{"compound": "orthorhombic cadmium zinc oxide CdZnO2", "space_group": "Pmc2_1", "system": "ε = +3% along [001], all other strain components zero", "method": "RPBE", "strain energy [meV per atom]": 5.796, "longitudinal stress in uniaxial tension (+) or compression (−) [GPa]": 4.302}
{"compound": "rhombohedral indium aluminum oxide InAl3O6", "space_group": "R3", "system": "(0001) biaxial strain, ε_∥ = +2%, ε_⊥ = 0", "method": "DFT-PBEsol", "remark": "without LO-TO splitting", "highest-frequency Γ mode without LO–TO splitting [1/cm]": 662}
{"compound": "tetragonal La-In-Sn compound LaIn2Sn", "space_group": "P4/mmm", "method": "DFT-PBE", "formation enthalpy [eV/atom]": -0.5}
{"compound": "tetragonal molybdenum digermanide", "system": "under biaxial strain of -0.5% in the (001) plane", "method": "PET-MAD-S 1.6 (machine-learned potential)", "remark": "without LO-TO splitting", "highest-frequency Γ mode without LO–TO splitting [1/cm]": 252}